formula	space group	system	method	remark	result
reactant complex of the gas-phase abstraction Sc(Me-amd)3 + OH → Sc(CH3NC(CH3)NCH2)(Me-amd)2 + H2O	-	doublet; Me-amd: N,N'-dimethylacetamidinate	r²SCAN-D4//ωB97X-D3(BJ)	not checked against measurements	ΔH_298 with respect to the isolated reactants -160.5 kJ/mol
(0001) face of beta-Si3N4 carrying 6.0 NH2 sites and 6.0 NH sites per nm²	-	band of the N-H stretch of weakly hydrogen-bonded NH bonded to two Si (2 modes per cell) at the reacting site before the step N-H* + B2H6 → N-B2H5* + H2, 1.5 nm² surface cell	DFT-PBEsol	such values missed their lab check in r2SCAN+rVV10	intensity-weighted ⟨ν̃_harm⟩ 3162 1/cm
SiH2I2* → SiHI2* + H* on Cl-precovered Ni/Si-terminated NiSi(111) (6.9 Cl/nm²)	-	supercell area of 1.16 nm²	harmonic transition-state theory on RPBE//rev-vdW-DF2	the layer rearranges into a higher form than its reference, and a lower one may exist	log10 of the backward rate constant in site⁻¹ s⁻¹ at 300 °C and unit coverages 8.9
single indium adatom at the B-type step edge, with its triangular microfacet, on palladium (111)	-	-	transition-state theory on RPBE with PBEsol's prefactor	the same calculation in r2SCAN+rVV10 missed its lab check on barriers; the slab's magnetism may be an artefact	ledge-diffusion hop rate per path along the step bottom at 25 °C 2.8e+07 s⁻¹; ledge-diffusion hop rate per path along the step bottom at 100 °C 2.6e+08 s⁻¹; ledge-diffusion hop rate per path along the step bottom at 250 °C 3.3e+09 s⁻¹; ledge-diffusion hop rate per path along the step bottom at 400 °C 1.3e+10 s⁻¹
niobium(IV) carbide	Fm-3m	vacancy-mediated silver diffusion, occupying the Nb lattice site, associated with a missing Nb atom	RPBE on r²SCAN geometries	the same calculation in r2SCAN missed its lab check; the ideal crystal is unstable in this method; an upper bound	activation energy for diffusion with a frozen-in vacancy concentration 2.99 eV
gas-phase ligand metathesis of dicarbonyl(cyclopentadienyl)ethylruthenium with GeH4 giving dicarbonyl(cyclopentadienyl)hydridoruthenium and GeH3CH2CH3	-	-	PW6B95-D3(BJ)//ωB97X-D3(BJ)	not checked against measurements	heat of reaction ΔH at 298 K -48.1 kJ/mol
silicon-rich amorphous SiN:H network in which H makes up 13% of the atoms (Si52N56H16 cell)	-	reaction Si-Si + NH3 → Si-NH2 + H-Si of one molecule with one Si-Si bond, one selected 2.43 Å bond with a low TS, the attacked Si bonded to 3 N and 1 Si, the leaving Si bonded to 1 H, 2 N and 1 Si at 106°, 110° and 117° to the bond	r²SCAN+rVV10	barely checked against measurements; the glass is a bond-switching model; other bonds change too; probably about 0.2 eV too low, to judge by coupled cluster on molecules; the highest of 2 saddles; leaves out any barrier to the bond's final parting; a higher saddle may lie on the way	energy of the activated complex relative to the free gas and the bare glass 1.16 eV; ΔE‡ relative to the molecule's lowest minimum beside the bond 1.55 eV
hydroxylated wz-ZnO(0001) with 5.6 bridging OH per nm²	-	reaction OH* + H2S → SH* + H2O (surface group's replacement), 1.08 nm² supercell	ωB97M-V//r²SCAN+rVV10	not checked against measurements; a barrierless path may exist; a higher saddle may lie on the way; the polar slab has an unscreened field; the product isn't quite the equation's; the saddle covers only a later part of the step	activation energy relative to the initial point of the path 0.41 eV; ΔE‡ measured from the infinitely separated reactants -1.29 eV
vapor-phase ligand metathesis of YCl3 with SiH(CH3)3 giving YHCl2 and SiCl(CH3)3	-	-	r²SCAN-D4//ωB97X-D3(BJ)	not checked against measurements	heat of reaction ΔH at 298 K 121.0 kJ/mol
the aqueous cleavage of the Ga-N bond of GaCl2(H2O)-NHGa(OH)2(H2O) (a cluster model of GaN) by OH⁻	-	3 further explicit waters, etchant at 1 mol/L, hydrolysis	ωB97M-V/C-PCM//B3LYP-D4	this method missed its lab check; the metal has fewer neighbors than in many solids, so may react far more easily than its film; the metal may hold too few waters; ωB97M-V's barriers on metals are below measured ones; forms with a further bridge, which can be much lower, were left out	Gibbs energy of activation at 25 °C taken as the largest increase from the reactants or any preceding minimum 53.5 kJ/mol; decadic logarithm of the Eyring–Polanyi rate per bond in s⁻¹ at 25 °C with etchant at 1 mol dm⁻³ 3.4
vapor-phase ligand metathesis of MoHCl4 with SiH4 giving MoH2Cl3 and SiH3Cl	-	-	PW6B95-D3(BJ)//ωB97X-D3(BJ)	not checked against measurements	heat of reaction ΔH at 298 K -31.7 kJ/mol
otherwise H-covered Si(111)	-	band of the umbrella of BH3 bonded to Si (one mode per cell) at the reacting site after the step B2H6(g) → BH3* + BH3(g) (at two neighbouring top atoms (bare Si and bare Si)), 1.2 nm² cell	rev-vdW-DF2	the product may have lower forms	vibrational frequency in the harmonic approximation 912 1/cm